Simulation summary

[hybrid DFT (HSE06)] monoclinic zirconia (space group No. 14), V_O-V_O pair, charge -1, spin 1/2, on the O site with 4 Zr at a mean 2.21 Å and the O site with 4 Zr at a mean 2.21 Å, about Ci symmetry, nucleus: Zr with 6 O at 2.05 to 2.29 Å, 3.36 Å from the atom with the most spin, mean of 2 alike (remark: hardly checked against measurements for such a metal; the orbital term is left out, and may be large; the isotropic part lacks core polarization): ⁹¹Zr dipolar hyperfine term T (A∥ = a_iso + 2T) = -3.22 MHz
[PBEsol on HSE06 geometries] HfZrO4 (HZO) (space group No. 7), Fe_Hf, polar orthorhombic phase, Hf and Zr in alternate (001) planes, charge +2, spin 2, about C1 symmetry, nucleus: Zr with 7 O at 2.01 to 2.35 Å, 3.28 Å from the atom with the most spin (remark: hardly checked against measurements for such a metal; a lower, rearranged state exists; the ground state is unsure; the isotropic part lacks core polarization): ⁹¹Zr dipolar hyperfine term T (A∥ = a_iso + 2T) = -0.85 MHz